DFT results

At the r²SCAN level, CoPd3Zr2Si4 (No. 21) shows a formation energy per atom of -0.8 eV atom⁻¹.
At the BEEF-vdW level, SrAg5In (No. 119) (remark: doubtful: it includes the strain energy of another functional's geometry) shows a formation energy per atom of -0.2 eV atom⁻¹.
At the r²SCAN+D3(BJ) level, Hf2VS2Se4 (Cm) shows a formation energy per atom of -1.4 eV atom⁻¹.
At the PET-OMat-S (machine-learned potential) level, Ir4Ni (No. 166) shows a formation energy per atom of 0.0 eV atom⁻¹.
According to GGA-PBEsol, LaPd3RhHg (No. 160) has a formation energy per atom of -0.5 eV atom⁻¹.
According to GGA-PBEsol, ZrIrAlGa (Cmc21) has a formation energy per atom of -0.7 eV atom⁻¹.
According to HSE, Fe3CoPt4 (No. 123) (remark: doubtful: it includes the strain energy of another functional's geometry) has a formation energy per atom of -0.5 eV atom⁻¹.
According to r²SCAN, ordered Sc4As0.5P0.5Bi3 (No. 71) has a formation energy per atom of -1.0 eV atom⁻¹.
At the r²SCAN+D3(BJ) level, Pt3Sn2SeS9 (No. 8) shows a formation energy per atom of -0.5 eV atom⁻¹.
At the r²SCAN level, ordered K1.5Na1.5Bi (No. 156) shows a formation energy per atom of -0.5 eV atom⁻¹.
At the vdW-DF2 level, Rh5Ni (No. 123) (remark: doubtful: it includes the strain energy of another functional's geometry) shows a formation energy per atom of 0.2 eV atom⁻¹.
At the r²SCAN+SOC level, ThRuSi3 (No. 107) shows a formation energy per atom of -0.8 eV atom⁻¹.
At the GGA-PBEsol level, La3In2 (No. 71) shows a formation energy per atom of -0.4 eV atom⁻¹.
At the rVV10 level, an atomically thin sheet of ordered Sn0.75Ge0.25SSe (No. 6) (thickness 1 layer) shows a formation energy per atom of -0.2 eV atom⁻¹.
As measured, Cu2SnTe3 (phase not stated) has a formation enthalpy of -118.7 kJ/mol, or -0.205 eV/atom (298 K, EMF). According to r²SCAN+SOC, Cu2SnTe3 (No. 44) has a formation energy per atom of -0.2 eV atom⁻¹.
According to DFT-LDA, K2LiGaAs2 (Cmce) (remark: doubtful: it includes the strain energy of another functional's geometry) has a formation energy per atom of -0.7 eV atom⁻¹.